Relaxed structures from a DFT study of C on N's site beside a vacancy of N in free-standing monolayer h-BN

They can include metastable forms and reference structures, such as a clean host or a free molecule. Learned potentials proposed many of the starting structures, and made any amorphous part.

A slab (B81CN79), relaxed in HSE06:
161
Lattice="22.4557 0 0 -11.2278 19.4472 0 0 0 16" pbc="T T F"
B 2.481 0.012 8.012
B 4.983 0.007 8
B 7.481 0.005 7.996
B 9.976 0.004 7.997
B 12.471 0.003 8.001
B 14.965 0.001 8.005
B 22.434 0.001 8.026
N 7.485 1.447 7.993
N 9.98 1.446 7.996
N 12.474 1.445 7.999
N 14.967 1.445 8.003
N 17.451 1.443 8.007
C -0.022 1.498 8.027
N 2.511 1.461 8.005
N 4.994 1.451 7.995
N 19.913 1.451 8.014
B 21.157 2.118 8.016
B 1.267 2.187 8.009
B 3.747 2.171 7.995
B 6.237 2.168 7.991
B 8.732 2.166 7.993
B 11.227 2.165 7.996
B 13.721 2.164 7.999
B 16.212 2.163 8.002
B 18.689 2.155 8.006
N 1.214 3.647 7.993
N 3.73 3.619 7.987
N 6.233 3.611 7.986
N 8.733 3.607 7.989
N 11.232 3.606 7.994
N 13.734 3.605 7.996
N 16.242 3.605 7.997
N 18.774 3.603 7.998
B -2.418 4.298 7.995
B -0.024 4.337 7.991
B 2.481 4.346 7.985
B 4.982 4.33 7.983
B 7.483 4.327 7.986
B 9.982 4.326 7.99
B 12.482 4.324 7.994
B 14.986 4.323 7.995
B 17.498 4.322 7.995
N -2.466 5.731 7.987
N -0.017 5.757 7.982
N 2.491 5.781 7.978
N 4.988 5.772 7.978
N 7.485 5.768 7.983
N 9.983 5.766 7.989
N 12.482 5.764 7.991
N 14.982 5.762 7.991
N 17.484 5.756 7.99
B -3.728 6.467 7.986
B -1.247 6.495 7.982
B 1.248 6.487 7.977
B 3.745 6.495 7.976
B 6.238 6.489 7.98
B 8.734 6.486 7.986
B 11.232 6.485 7.99
B 13.73 6.483 7.991
B 16.228 6.48 7.989
N -3.732 7.909 7.982
N -1.247 7.924 7.977
N 1.243 7.925 7.973
N 3.742 7.932 7.974
N 6.238 7.929 7.98
N 8.735 7.926 7.987
N 11.232 7.925 7.99
N 13.729 7.922 7.99
N 16.226 7.918 7.987
B -4.983 8.637 7.984
B -2.495 8.645 7.979
B 0.001 8.649 7.975
B 2.494 8.648 7.974
B 7.487 8.647 7.985
B 9.983 8.646 7.99
B 12.479 8.644 7.991
B 14.976 8.642 7.989
B 4.992 8.65 7.978
N -4.986 10.078 7.984
N -2.496 10.082 7.978
N -0.002 10.086 7.975
N 2.492 10.087 7.976
N 4.989 10.088 7.982
N 7.485 10.087 7.989
N 9.982 10.085 7.994
N 12.478 10.084 7.994
N 14.974 10.082 7.99
B -6.235 10.803 7.988
B -3.743 10.805 7.982
B -1.249 10.807 7.978
B 1.246 10.808 7.977
B 3.741 10.807 7.982
B 6.238 10.807 7.989
B 8.734 10.806 7.995
B 11.229 10.806 7.997
B 13.725 10.805 7.994
N -6.237 12.243 7.991
N -3.744 12.244 7.985
N -1.25 12.245 7.981
N 1.244 12.247 7.982
N 3.739 12.246 7.988
N 6.234 12.245 7.995
N 8.731 12.245 8.001
N 11.228 12.245 8.002
N 13.724 12.244 7.998
B -7.485 12.966 7.997
B -4.992 12.967 7.99
B -2.498 12.967 7.985
B -0.003 12.968 7.984
B 2.492 12.967 7.988
B 4.987 12.966 7.995
B 7.483 12.965 8.002
B 9.979 12.966 8.005
B 12.475 12.967 8.003
N -7.486 14.406 8.001
N -4.992 14.407 7.993
N -2.498 14.407 7.989
N -0.004 14.407 7.99
N 2.49 14.407 7.994
N 4.984 14.405 8.002
N 7.479 14.403 8.008
N 9.976 14.404 8.012
N 12.474 14.406 8.009
B -8.735 15.129 8.008
B -6.241 15.13 7.999
B -3.747 15.129 7.993
B -1.252 15.129 7.991
B 1.243 15.128 7.994
B 3.738 15.126 8.001
B 6.232 15.124 8.008
B 8.727 15.123 8.013
B 11.225 15.129 8.014
N -8.735 16.567 8.012
N -6.241 16.57 8.002
N -3.746 16.57 7.996
N -1.252 16.569 7.995
N 1.242 16.568 7.999
N 3.736 16.566 8.005
N 6.228 16.564 8.012
N 8.72 16.559 8.018
N 11.221 16.565 8.02
B -9.984 17.293 8.018
B -7.491 17.294 8.007
B -4.995 17.292 7.999
B -2.5 17.291 7.996
B -0.005 17.29 7.998
B 2.49 17.288 8.003
B 4.983 17.285 8.009
B 7.477 17.283 8.016
B 9.968 17.281 8.021
N -9.986 18.724 8.021
N -7.491 18.735 8.007
N -4.994 18.733 7.998
N -2.498 18.731 7.997
N -0.004 18.731 7.999
N 2.49 18.73 8.004
N 4.981 18.727 8.009
N 7.47 18.725 8.017
N 9.956 18.713 8.024
B 6.229 19.444 8.011
B 8.724 19.439 8.019

A slab (B81CN79, charge -1, net moment 1 μB), relaxed in HSE06:
161
Lattice="22.4557 0 0 -11.2278 19.4472 0 0 0 16" pbc="T T F"
B 0.005 4.331 7.633
N 1.249 3.642 7.772
B 2.49 4.34 7.812
N 0.001 5.756 7.845
N 2.504 5.784 7.806
N 12.463 1.438 7.932
N 14.95 1.435 7.911
N 17.426 1.428 7.934
B 11.22 2.161 7.941
B 13.713 2.158 7.923
B 16.201 2.154 7.915
N 3.744 3.618 7.879
N 6.239 3.609 7.915
N 8.733 3.606 7.937
N 11.228 3.603 7.944
N 13.724 3.6 7.939
N 16.225 3.595 7.932
B 4.985 4.329 7.885
B 7.483 4.327 7.924
B 9.981 4.325 7.947
N 4.997 5.774 7.871
N 7.491 5.77 7.926
B 1.249 6.479 7.875
B 3.747 6.494 7.861
B 6.241 6.49 7.911
N 3.748 7.935 7.918
N 6.244 7.933 7.942
B 1.235 19.444 7.949
B 3.728 19.442 7.938
B 7.473 0.003 8.01
B 9.969 -0.001 7.977
N 7.481 1.444 7.968
N 9.973 1.441 7.954
N 4.988 1.451 7.985
B 18.67 2.145 7.994
B 3.73 2.172 7.965
B 6.23 2.166 7.953
B 8.726 2.163 7.951
N 18.735 3.579 7.961
B 12.48 4.321 7.956
B 14.983 4.314 7.96
B 17.498 4.3 7.98
N 9.986 5.767 7.963
N 12.484 5.763 7.989
N 14.985 5.756 8.017
B 8.737 6.488 7.958
B 11.236 6.485 7.994
B 13.738 6.478 8.027
N 1.25 7.922 7.969
N 8.74 7.931 7.987
N 11.236 7.927 8.031
B 2.495 8.643 7.966
B 4.994 8.651 7.951
B 7.49 8.652 7.983
B 9.988 8.65 8.029
N 2.495 10.085 8.013
N 4.993 10.092 7.996
N 7.49 10.093 8.021
B 3.741 10.806 8.015
B 6.24 10.812 8.023
N 3.739 12.246 8.036
B 2.489 12.962 8.045
B 4.987 12.969 8.044
N 2.486 14.402 8.036
N 4.983 14.408 8.046
B 1.237 15.121 8.035
B 3.734 15.124 8.028
N -1.258 16.562 8.041
N 1.235 16.561 8.006
N 3.728 16.561 8.003
B -2.507 17.286 8.047
B -0.012 17.283 8.006
B 2.483 17.282 7.985
B 4.978 17.284 8.006
N -2.505 18.726 8.009
N -0.013 18.723 7.974
N 2.479 18.721 7.951
N 4.969 18.719 7.966
B 6.221 19.442 7.986
B 4.973 0.012 8.06
N 2.496 1.473 8.06
N 19.904 1.479 8.123
B 1.23 2.217 8.08
N 17.491 5.737 8.083
B -1.236 6.442 8.058
B 16.245 6.462 8.079
N -1.24 7.896 8.111
N 13.735 7.92 8.077
N 16.235 7.905 8.134
B -0.001 8.626 8.053
B 12.487 8.645 8.074
B 14.988 8.633 8.123
N -0.001 10.073 8.082
N 9.986 10.092 8.067
N 12.483 10.087 8.114
B -1.248 10.789 8.127
B 1.243 10.797 8.053
B 8.738 10.815 8.062
B 11.234 10.814 8.11
B 13.732 10.806 8.149
N -1.252 12.234 8.119
N 1.242 12.239 8.063
N 6.238 12.252 8.051
N 8.735 12.255 8.096
N 11.23 12.254 8.146
B -2.499 12.956 8.135
B -0.007 12.957 8.083
B 7.485 12.976 8.082
B 9.982 12.982 8.138
N -2.502 14.399 8.112
N -0.009 14.399 8.064
N 7.481 14.414 8.098
B -3.751 15.125 8.121
B -1.257 15.121 8.073
B 6.232 15.134 8.066
B 8.728 15.145 8.142
N -3.752 16.566 8.09
N 6.226 16.571 8.053
B -5.002 17.293 8.101
B 7.476 17.305 8.094
N -7.499 18.747 8.139
N -5 18.732 8.056
N 7.467 18.74 8.07
B 2.467 0.039 8.164
B 19.95 0.04 8.152
B -2.375 4.149 8.153
N -2.433 5.654 8.19
B -3.687 6.404 8.16
N -3.715 7.871 8.181
B -4.962 8.606 8.169
B -2.482 8.612 8.165
N -4.978 10.059 8.182
N -2.491 10.063 8.168
N 14.98 10.077 8.155
B -6.225 10.791 8.175
B -3.736 10.786 8.176
N -6.235 12.237 8.182
N -3.743 12.233 8.166
N 13.725 12.248 8.175
B -7.483 12.97 8.185
B -4.99 12.96 8.171
B 12.477 12.98 8.176
N -7.49 14.413 8.191
N -4.996 14.403 8.157
N 9.977 14.42 8.169
N 12.471 14.42 8.204
B -8.74 15.15 8.205
B -6.245 15.134 8.168
B 11.223 15.155 8.207
N -8.745 16.589 8.214
N -6.247 16.575 8.15
N 8.72 16.58 8.156
N 11.215 16.591 8.242
B -9.998 17.338 8.243
B -7.5 17.31 8.172
B 9.964 17.324 8.221
B -0.048 0.095 8.317
B 21.083 2.351 8.288
N -10.006 18.77 8.259
N 9.949 18.751 8.257
C -0.077 1.599 8.367

A slab (B81CN79, charge -1, net moment 1 μB), relaxed in HSE06:
161
Lattice="22.4557 0 0 -11.2278 19.4472 0 0 0 16" pbc="T T F"
C -0.074 1.595 7.632
B -0.046 0.091 7.68
B 21.086 2.345 7.714
N 9.951 18.748 7.743
N -10.004 18.767 7.736
B 2.469 0.036 7.832
N -2.431 5.652 7.816
B -3.684 6.402 7.847
N -3.712 7.868 7.821
B -4.96 8.603 7.831
B -2.48 8.61 7.834
N -4.975 10.056 7.812
N -2.488 10.06 7.827
N 14.982 10.073 7.84
B -6.223 10.788 7.816
B -3.734 10.784 7.815
B 13.734 10.803 7.847
N -6.233 12.234 7.804
N -3.741 12.23 7.822
N 13.727 12.245 7.816
B -7.481 12.967 7.802
B -4.988 12.957 7.815
B 12.479 12.977 7.818
N -7.488 14.41 7.794
N -4.993 14.401 7.828
N 9.979 14.417 7.832
N 12.473 14.417 7.788
B -8.738 15.147 7.783
B -6.242 15.132 7.817
B 11.225 15.152 7.789
N -8.743 16.586 7.776
N -6.245 16.572 7.836
N 8.722 16.577 7.848
N 11.218 16.588 7.754
B -9.996 17.334 7.75
B -7.498 17.307 7.817
B 9.966 17.32 7.779
B 4.975 0.009 7.935
B 19.952 0.037 7.851
N 2.497 1.47 7.94
N 19.907 1.476 7.881
B 1.231 2.214 7.921
B -2.37 4.148 7.858
N 17.494 5.734 7.928
B -1.234 6.44 7.944
B 16.248 6.459 7.93
N -1.237 7.893 7.889
N 13.737 7.917 7.93
N 16.237 7.902 7.87
B 0.002 8.623 7.949
B 12.489 8.642 7.932
B 14.99 8.63 7.879
N 0.001 10.07 7.918
N 9.989 10.088 7.941
N 12.485 10.084 7.888
B -1.246 10.786 7.869
B 8.74 10.812 7.948
B 11.237 10.81 7.894
N -1.249 12.232 7.874
N 1.244 12.237 7.941
N 8.737 12.252 7.912
N 11.232 12.251 7.855
B -2.497 12.954 7.854
B -0.004 12.955 7.915
B 7.488 12.973 7.927
B 9.984 12.979 7.866
N -2.5 14.397 7.876
N -0.007 14.397 7.933
N 7.483 14.411 7.91
B -3.748 15.122 7.865
B -1.255 15.118 7.919
B 6.235 15.131 7.943
B 8.73 15.142 7.863
N -3.749 16.563 7.897
B -5 17.29 7.888
B -2.504 17.283 7.944
B 7.479 17.302 7.913
N -7.497 18.744 7.855
N -4.997 18.729 7.936
N 7.47 18.737 7.937
B 7.475 0 7.985
N 4.99 1.448 8.016
N 7.483 1.441 8.032
N 9.975 1.438 8.049
B 18.674 2.143 8.018
B 3.732 2.169 8.038
B 6.231 2.163 8.05
B 17.502 4.298 8.035
N 9.988 5.764 8.048
N 12.486 5.76 8.024
N 14.988 5.753 7.995
B 11.238 6.482 8.017
B 13.74 6.475 7.984
N 1.252 7.919 8.036
N 8.742 7.928 8.025
N 11.239 7.924 7.979
B 2.496 8.64 8.043
B 7.492 8.648 8.03
B 9.99 8.647 7.982
N 2.497 10.082 7.996
N 4.995 10.089 8.018
N 7.492 10.09 7.991
B 1.246 10.794 7.952
B 3.743 10.803 7.998
B 6.242 10.809 7.99
N 3.742 12.243 7.977
N 6.24 12.248 7.961
B 2.491 12.959 7.964
B 4.99 12.966 7.968
N 2.488 14.399 7.973
N 4.986 14.405 7.965
B 1.24 15.118 7.969
B 3.736 15.121 7.982
N -1.256 16.559 7.952
N 1.237 16.558 7.998
N 3.731 16.559 8.006
N 6.229 16.568 7.956
B -0.01 17.28 7.993
B 2.485 17.279 8.023
B 4.981 17.282 8.003
N -2.503 18.724 7.985
N -0.01 18.721 8.027
N 4.972 18.717 8.044
B -1.257 19.444 8.021
B 6.224 19.44 8.024
N 12.466 1.435 8.076
N 14.953 1.432 8.102
N 17.43 1.425 8.079
B 8.728 2.16 8.052
B 11.223 2.158 8.065
B 13.716 2.156 8.089
B 16.204 2.152 8.1
N 3.745 3.615 8.129
N 6.24 3.606 8.092
N 8.735 3.603 8.07
N 11.23 3.6 8.066
N 13.727 3.597 8.075
N 16.229 3.592 8.084
N 18.74 3.576 8.054
B 4.986 4.325 8.125
B 7.485 4.323 8.085
B 9.983 4.321 8.063
B 12.483 4.318 8.056
B 14.987 4.311 8.054
N 4.998 5.771 8.141
N 7.493 5.767 8.086
B 1.25 6.475 8.13
B 3.748 6.49 8.149
B 6.242 6.487 8.101
B 8.739 6.485 8.054
N 3.75 7.932 8.094
N 6.246 7.93 8.072
B 4.996 8.648 8.062
N 2.481 18.719 8.057
B 1.238 19.442 8.056
B 3.731 19.44 8.073
N 1.248 3.638 8.232
B 2.489 4.337 8.195
N 0.002 5.753 8.155
N 2.505 5.78 8.202
B 0.002 4.327 8.368

A slab (B81CN79, charge -2), relaxed in HSE06:
161
Lattice="22.4557 0 0 -11.2278 19.4472 0 0 0 16" pbc="T T F"
B -0.201 4.333 7.515
N 12.475 1.441 7.639
N 14.975 1.436 7.603
B 13.737 2.158 7.615
B 16.243 2.155 7.607
N 1.13 3.636 7.581
N 3.685 3.613 7.633
N 6.209 3.606 7.644
N 11.237 3.602 7.649
N 13.754 3.599 7.63
N 16.282 3.593 7.613
N 18.843 3.571 7.615
B 2.388 4.321 7.589
B 4.934 4.318 7.623
B 7.462 4.319 7.648
N 2.464 5.776 7.605
N 4.97 5.767 7.613
B 3.708 6.479 7.644
B 9.969 0.003 7.74
B 12.473 0.001 7.688
B 14.975 0 7.677
N 7.467 1.446 7.723
N 9.972 1.444 7.684
N 17.463 1.426 7.674
B 6.203 2.165 7.707
B 8.717 2.162 7.683
B 11.228 2.161 7.653
N 8.724 3.604 7.654
B 9.982 4.319 7.663
B 12.503 4.315 7.665
B 15.036 4.306 7.665
B 17.604 4.283 7.687
N 7.478 5.764 7.656
N 9.988 5.762 7.695
N 12.5 5.757 7.725
B 6.218 6.478 7.659
B 8.732 6.478 7.702
B 11.247 6.475 7.746
N 3.732 7.927 7.737
N 6.234 7.924 7.716
N -0.009 18.729 7.74
N 2.489 18.725 7.702
B 7.463 0.007 7.803
B 17.471 0.003 7.803
N 4.961 1.452 7.773
B 3.684 2.171 7.763
B 18.722 2.16 7.79
N 15.016 5.748 7.769
N -0.023 5.773 7.818
B 1.213 6.472 7.78
B 13.767 6.465 7.798
N 8.738 7.922 7.761
N 11.244 7.918 7.823
B 2.481 8.639 7.848
B 4.979 8.64 7.759
B 7.484 8.64 7.772
B 9.991 8.639 7.831
N 4.989 10.085 7.828
N 7.489 10.083 7.843
N 1.239 16.568 7.823
N 3.735 16.565 7.82
B -0.009 17.29 7.813
B 2.491 17.289 7.778
B 4.989 17.29 7.832
N -2.509 18.733 7.805
N 4.984 18.721 7.754
B 4.955 0.018 7.898
N 2.456 1.478 7.928
N 17.535 5.724 7.904
B 16.292 6.441 7.902
N 1.242 7.927 7.906
N 13.75 7.909 7.903
B 12.5 8.632 7.905
N 2.492 10.088 7.906
N 9.989 10.081 7.91
B 3.737 10.803 7.877
B 6.237 10.804 7.859
B 8.738 10.805 7.91
N 3.74 12.247 7.901
N 6.238 12.246 7.907
B 2.491 12.967 7.923
B 4.989 12.968 7.903
N 2.489 14.408 7.893
N 4.986 14.407 7.902
B 1.241 15.129 7.889
B 3.739 15.129 7.871
B 6.237 15.134 7.942
N -1.258 16.571 7.885
N 6.231 16.569 7.924
B -2.509 17.294 7.885
N -5.009 18.738 7.89
B 1.165 2.235 8.015
B -2.136 4.105 7.956
N 16.255 7.892 8.033
B 15.009 8.617 8.007
N 12.49 10.075 7.99
B 1.244 10.804 7.985
B 11.24 10.802 7.988
N 8.736 12.245 7.979
N 1.245 12.25 7.976
B -0.004 12.967 8.008
B 7.487 12.971 7.961
N -2.501 14.411 8.035
N -0.007 14.41 7.954
N 7.483 14.408 7.998
B -3.751 15.133 8.037
B -1.256 15.131 7.959
N -3.754 16.574 7.968
B -5.008 17.301 7.977
B 7.481 17.307 8.016
N 7.474 18.735 7.987
N -7.511 18.752 8.035
B 2.446 0.051 8.089
B -3.64 6.381 8.129
B -1.237 6.463 8.099
B -4.943 8.595 8.137
B 0 8.637 8.052
N 0.003 10.09 8.068
N 14.989 10.066 8.079
B -6.217 10.785 8.135
B -1.245 10.8 8.125
B 13.741 10.795 8.063
N -6.232 12.237 8.148
N -3.741 12.243 8.148
N -1.249 12.249 8.086
N 11.233 12.244 8.062
N 13.729 12.24 8.117
B -7.48 12.967 8.141
B -4.989 12.965 8.136
B -2.497 12.966 8.095
B 9.984 12.975 8.056
B 12.48 12.973 8.119
N -7.489 14.412 8.15
N -4.995 14.411 8.101
N 9.978 14.412 8.124
B -6.246 15.14 8.109
B 8.73 15.143 8.085
N -6.251 16.58 8.067
N 8.72 16.575 8.128
B -7.507 17.318 8.1
B 19.95 0.047 8.171
N 19.9 1.473 8.164
N -2.402 5.662 8.229
N -3.701 7.871 8.194
N -1.232 7.925 8.167
B -2.476 8.621 8.206
N -4.971 10.058 8.167
N -2.487 10.08 8.196
B -3.732 10.792 8.179
N 12.472 14.414 8.174
B -8.741 15.15 8.172
B 11.222 15.154 8.189
N -8.747 16.589 8.182
B -10.001 17.343 8.243
B 9.963 17.328 8.247
N 11.215 16.585 8.259
N 9.945 18.747 8.333
N -10.01 18.77 8.266
B -0.051 0.111 8.396
C -0.084 1.605 8.485
B 21.052 2.378 8.457

A slab (B81CN79, charge -2), relaxed in HSE06:
161
Lattice="22.4557 0 0 -11.2278 19.4472 0 0 0 16" pbc="T T F"
B -0.203 4.33 7.503
B 12.471 0.001 7.642
B 14.974 0 7.641
N 9.97 1.444 7.646
N 12.474 1.441 7.6
N 14.973 1.437 7.575
B 8.715 2.162 7.65
B 11.226 2.161 7.615
B 13.736 2.159 7.584
B 16.242 2.156 7.591
N 1.127 3.633 7.571
N 3.682 3.611 7.612
N 6.207 3.606 7.613
N 8.722 3.604 7.617
N 11.235 3.603 7.615
N 13.752 3.6 7.607
N 16.281 3.594 7.604
N 18.841 3.572 7.615
B 2.385 4.319 7.567
B 4.931 4.317 7.59
B 7.459 4.319 7.609
B 9.98 4.319 7.626
B 12.502 4.316 7.638
N 2.461 5.774 7.565
N 4.967 5.765 7.565
N 7.476 5.764 7.61
B 3.706 6.477 7.593
B 6.216 6.478 7.605
B 9.966 0.003 7.702
N 7.465 1.446 7.697
N 17.461 1.427 7.664
B 6.2 2.164 7.685
B 15.034 4.307 7.652
B 17.603 4.283 7.685
N 9.987 5.762 7.657
N 12.499 5.758 7.703
B 1.211 6.471 7.742
B 8.73 6.479 7.657
B 11.246 6.475 7.717
N 3.73 7.927 7.672
N 6.232 7.924 7.652
N 8.737 7.922 7.712
B 4.976 8.64 7.69
B 7.482 8.641 7.715
B 2.489 17.288 7.725
N -0.011 18.729 7.694
N 2.487 18.725 7.654
N 4.983 18.722 7.723
B 7.46 0.007 7.783
B 17.47 0.004 7.787
N 4.959 1.452 7.763
B 3.681 2.17 7.755
B 18.72 2.16 7.788
N 15.015 5.749 7.764
N -0.025 5.772 7.794
B 13.765 6.465 7.788
N 11.242 7.918 7.798
B 2.479 8.639 7.787
B 9.99 8.639 7.796
N 2.49 10.088 7.839
N 4.987 10.086 7.755
N 7.487 10.084 7.786
B 3.735 10.804 7.805
B 6.235 10.805 7.794
N 3.738 12.248 7.829
N 6.237 12.246 7.847
B 4.987 12.968 7.839
N 2.487 14.408 7.828
N 4.985 14.407 7.845
B 1.239 15.129 7.833
B 3.737 15.129 7.812
N -1.26 16.571 7.849
N 1.236 16.568 7.767
N 3.733 16.565 7.766
B -0.012 17.29 7.767
B 4.987 17.29 7.793
N -2.511 18.732 7.777
B 4.953 0.018 7.897
N 2.453 1.478 7.931
N 17.534 5.724 7.908
B 16.291 6.441 7.905
N 1.24 7.927 7.858
N 13.749 7.909 7.901
B 12.498 8.632 7.896
N 9.988 10.081 7.88
B 1.242 10.804 7.929
B 8.736 10.806 7.87
N 1.243 12.25 7.917
N 8.735 12.246 7.947
B 2.489 12.967 7.857
B 7.485 12.971 7.92
N -0.009 14.41 7.907
B -1.258 15.131 7.927
B 6.235 15.135 7.903
N 6.229 16.569 7.895
B -2.511 17.294 7.862
N -5.011 18.738 7.884
B 1.162 2.235 8.017
B -2.14 4.104 7.958
N 16.253 7.891 8.043
B -0.001 8.636 8.014
B 15.007 8.616 8.015
N 0.002 10.09 8.027
N 12.488 10.076 7.988
B 11.238 10.803 7.976
B -0.006 12.967 7.963
B 9.981 12.975 8.043
N -2.503 14.411 8.02
N 7.481 14.409 7.968
B -3.753 15.134 8.033
N -3.756 16.575 7.96
B -5.01 17.301 7.977
B 7.479 17.307 8.004
N 7.472 18.736 7.981
N -7.513 18.753 8.044
B 2.444 0.052 8.099
B -3.641 6.381 8.131
B -1.237 6.463 8.083
N -1.232 7.925 8.146
B -4.944 8.595 8.146
N 14.987 10.066 8.093
B -1.246 10.8 8.099
B 13.739 10.795 8.073
N -3.742 12.244 8.149
N -1.25 12.249 8.058
N 11.231 12.244 8.059
N 13.727 12.24 8.131
B -4.99 12.965 8.147
B -2.498 12.966 8.081
B 12.477 12.974 8.128
N -4.997 14.411 8.111
N 9.975 14.412 8.121
B -6.248 15.141 8.124
B 8.727 15.144 8.074
N -6.252 16.581 8.079
N 8.717 16.575 8.126
B -7.509 17.318 8.115
B 19.947 0.047 8.175
N 19.898 1.473 8.166
N -2.402 5.662 8.224
N -3.701 7.871 8.197
B -2.476 8.621 8.197
N -4.972 10.058 8.178
N -2.487 10.08 8.186
B -6.218 10.784 8.15
B -3.732 10.792 8.18
N -6.233 12.237 8.165
B -7.482 12.967 8.159
N -7.491 14.413 8.169
N 12.47 14.414 8.186
B -8.743 15.151 8.19
B 11.22 15.154 8.198
N -8.749 16.59 8.2
N 11.212 16.586 8.272
B -10.004 17.344 8.26
B 9.959 17.329 8.255
N 9.942 18.748 8.344
N -10.012 18.772 8.283
B -0.054 0.113 8.41
C -0.086 1.608 8.497
B 21.048 2.38 8.461

A slab (B81CN79, charge +2), relaxed in rev-vdW-DF2:
161
Lattice="22.5838 0 0 -11.2919 19.5581 0 0 0 16" pbc="T T F"
N 11.294 3.621 7.546
B 10.044 4.35 7.538
N 10.046 5.798 7.508
B 8.798 6.528 7.517
B 11.294 6.526 7.509
N 8.794 7.973 7.482
N 11.298 7.972 7.491
B 7.546 8.701 7.498
B 10.045 8.7 7.472
B 12.544 8.701 7.527
N 5.029 10.146 7.537
N 7.537 10.145 7.468
N 10.044 10.146 7.468
N 12.549 10.146 7.528
B 6.286 10.87 7.486
B 8.791 10.87 7.467
B 11.294 10.872 7.506
N 3.764 12.31 7.519
N 6.276 12.313 7.478
N 8.787 12.317 7.491
N 11.294 12.319 7.543
B 2.51 13.034 7.543
B 5.021 13.032 7.496
B 7.531 13.034 7.5
B 10.04 13.039 7.547
N 2.502 14.477 7.527
N 5.012 14.476 7.515
B 1.248 15.203 7.547
B 3.756 15.197 7.53
N 1.245 16.65 7.549
N 10.039 1.445 7.576
N 12.54 1.443 7.584
B 8.791 2.173 7.611
B 11.287 2.171 7.563
B 13.78 2.166 7.641
N 8.795 3.623 7.582
N 13.792 3.618 7.641
B 12.536 4.349 7.573
B 7.555 4.354 7.635
N 7.547 5.801 7.586
N 12.548 5.797 7.553
B 6.308 6.534 7.64
B 13.788 6.527 7.609
N 6.291 7.976 7.57
N 13.801 7.971 7.586
B 5.048 8.708 7.605
B 15.042 8.703 7.644
N 15.053 10.144 7.624
B 3.779 10.871 7.563
B 13.796 10.874 7.58
N 1.253 12.307 7.597
N 13.799 12.319 7.606
B -0.002 13.036 7.61
B 12.544 13.044 7.605
N -2.515 14.481 7.633
N -0.006 14.478 7.576
N 7.524 14.48 7.556
N 10.036 14.487 7.628
B -1.261 15.206 7.598
B 6.265 15.19 7.565
B 8.778 15.195 7.645
N 3.751 16.646 7.567
N 6.255 16.637 7.648
N -1.262 16.653 7.589
B -2.514 17.38 7.628
B -0.009 17.377 7.566
B 2.496 17.37 7.568
B 4.999 17.357 7.643
N -2.512 18.83 7.629
N -0.007 18.827 7.567
N 2.496 18.822 7.597
B 1.242 19.549 7.579
B -1.259 19.553 7.588
N 7.539 1.448 7.689
N 15.037 1.436 7.714
B 15.019 4.349 7.731
N 15.047 5.795 7.708
N 3.789 7.984 7.733
N 16.304 7.97 7.738
N -5.024 10.144 7.724
N 2.519 10.145 7.654
B -3.772 10.874 7.729
B -1.253 10.873 7.735
B 1.265 10.872 7.667
B 16.299 10.876 7.665
N -6.278 12.317 7.659
N -3.768 12.31 7.683
N -1.257 12.307 7.662
B -5.026 13.042 7.672
B -2.514 13.039 7.659
B 15.049 13.046 7.651
N -7.534 14.493 7.698
N -5.024 14.487 7.678
N 12.544 14.492 7.683
B -6.279 15.214 7.713
B -3.77 15.21 7.66
B 11.289 15.208 7.717
B 13.796 15.216 7.739
N -3.769 16.657 7.669
B -5.02 17.382 7.734
N 4.993 18.811 7.725
B 3.739 19.537 7.676
B -3.76 19.555 7.695
B 16.265 2.148 7.845
B 6.303 2.175 7.786
N 6.306 3.627 7.756
N 5.054 5.81 7.788
B 16.275 6.534 7.788
B 2.547 8.718 7.758
B 17.541 8.713 7.783
N -2.51 10.137 7.783
N 0.005 10.139 7.758
N 8.768 16.642 7.771
N -8.789 16.667 7.843
N -6.278 16.663 7.765
B 7.503 17.336 7.775
N -5.017 18.833 7.767
N 5.049 1.451 7.915
N 16.28 3.609 7.861
B 5.084 4.364 7.867
N 17.547 5.795 7.935
B 3.829 6.554 7.854
N -3.771 7.98 7.896
N 1.278 7.991 7.901
B -2.514 8.715 7.885
B 0.019 8.718 7.879
N 11.285 16.657 7.853
B 10.022 17.349 7.904
B -7.529 17.383 7.853
B 12.541 17.381 7.931
N -7.525 18.836 7.948
N 7.48 18.785 7.927
B 6.229 19.509 7.878
B -6.261 19.553 7.881
N 17.518 1.417 7.969
B 17.469 4.354 7.983
B 18.756 6.573 7.994
N -1.247 7.972 7.972
B 3.827 2.17 8.08
N 3.838 3.635 8.07
N 2.568 5.83 8.059
B -1.239 6.573 8.128
B 1.348 6.589 8.06
N -10.043 18.837 8.097
N 10.003 18.794 8.105
B 8.721 19.444 8.127
B -8.769 19.55 8.1
N 2.573 1.454 8.229
B 18.739 2.09 8.173
N 18.768 3.57 8.172
B 2.66 4.396 8.201
B 19.675 4.547 8.201
N -2.499 5.824 8.158
N 0.019 5.841 8.232
B 11.267 19.516 8.236
N 19.958 1.365 8.345
B 1.362 2.162 8.439
B 0.456 4.581 8.405
C 0.038 1.508 8.533
B 21.263 1.728 8.509
N 1.396 3.645 8.466
